DFT results

Mg2CdZn3O6 (Cm, No. 8), ε_[001] = -1.5%, uniaxial; DFT-r2SCAN; longest Cd–neighbour distance in the first coordination sphere 2.173 Å; avg. transverse strain εT 0.561 %